DFT results

La$_2$PbSnO$_6$ (R$\bar{3}$, No. 148), V$_\text{O}^{0}$ defect, pure-element reservoirs, 30-atom supercell
functional: GGA-PBE
E$_f$: 4.06 eV

ordered Mg$_{0.5}$Cd$_{0.5}$O (Pm, No. 6)
functional: r²SCAN
average volume per atom: 14.0 Å³/atom